| Compound | Space group | System | Method | Remark | Result |
|---|---|---|---|---|---|
| Cd3Hg2S3Se2 | R3m | neutral Hg-on-Se antisite (next to 4 Hg), 40-atom cell, from the pure elements | SevenNet-0+D3(BJ) (machine-learned potential) | - | energy of formation 1.0 eV |
| CoFeBeSi(110) | F-43m | 5.6 Å thin film | LDA | doubtful | mean density of states in a window of roughly ±0.2 eV centred on E_F 1.077 states/eV per atom |
| InGa2Al2As5 | R3m | - | PET-MAD-S 1.6+D3(BJ) (machine-learned potential) | - | bulk modulus B_0 65 GPa |
| WNbSe2Te2 | P3m1 | molybdenum-for-tungsten substitution (Mo(W)), 1 of 4 replaced | r2SCAN | doubtful | mean density of states in a window of roughly ±0.4 eV centred on E_F 0.427 states/eV per atom |
| RuAs4(010) | P2_1/c | 5.1 Å thin film | r2SCAN+rVV10 | doubtful: it includes the strain energy of another functional's geometry | E_surf 1.0 J/m^2 |
| Zn2PI | P3m1 | (11-20) surface, 8.1 Å film | PBE | - | computed bandgap 1.9 eV |
| B20 CoSi | P2_13 | zinc-for-silicon substitution (Zn(Si)), 1 of 16 replaced | PBE | doubtful: the moment doesn't fit the electron count, so bands are partly filled on this k-mesh | net μ_spin per cell 0.517 Bohr magnetons; maximum local spin moment 0.051 Bohr magnetons |
| MgZn5O6 | P3m1 | F substituting for O (site 2 of 6), 1 in 18 | PBEsol | - | lattice constant a 3.258 Å; unit-cell parameter c 15.70 Å; average distance from the dopant site to its 4 nearest neighbors 2.173 Å; atomic volume change ΔΩ/Ω_0 1.726 % |